First-principles data

When the 121Sb Mössbauer spectrum of AuSbPo [C2/c] is calculated with r²SCAN+rVV10, the isomer shift (IS) at the Sb site relative to InSb is -2.77 mm/s, the electric quadrupole interaction parameter eQV_zz for antimony is 5.55 mm/s, the Sb-site Vzz is -12.7 ×10²¹ V/m² and the quadrupole asymmetry parameter for antimony is 0.89.